First-principles data

Compound	Symmetry	Case	Theory	Remark	Result
quartz (SiO2)	P3221	vacancy-carbon pair (V(Si)–C(Si)), q = 0	r²SCAN	-	Bader charge of one O atom 3.2 Å from the defect center -1.61 e; Bader charge of one O atom 3.3 Å from the defect center -1.61 e; Bader charge of one O atom 3.4 Å from the defect center -1.40 e; q_Bader(O) for one atom 3.6 Å from the defect center (lower of 2 distinct values at this distance) -1.60 e; O QTAIM charge (single atom, 3.6 Å from the defect centre, higher-valued of 2 site types there) -1.39 e; Bader charge of one O atom 3.7 Å from the defect center -1.61 e
alpha-Ga2O3	-	zinc at an interstitial site (Zn(i))	DD-RSH-CAM	a further charge may be stable; a lower state may be missing; this method missed its lab check	highest stable defect charge state 2 e; lowest stable charge state 0.00 e
wurtzite GaN	P63mc	Sr on Ga's site, in its lowest form at each charge	DD-r2SCAN	not checked against measurements	charge-state transition level (0/1−) referenced to the VBM 1.08 eV; pressure coefficient of the (0/-1) charge transition level with respect to the valence band edge 1 meV/GPa; pressure dependence of the (0/-1) level depth below EC, d(EC − ET)/dP 37 meV/GPa
the reaction Si3H8* → SiH3SiHSiH3* + H* on Si-terminated C54-TiSi2(111)	-	-	optB88-vdW//rev-vdW-DF2	the same calculation in rev-vdW-DF2 missed its lab check; it probably has a faster way to split	forward activation barrier from the adsorbed reactant 0.00 eV; Ea,app (from the gas-phase reactant) -0.71 eV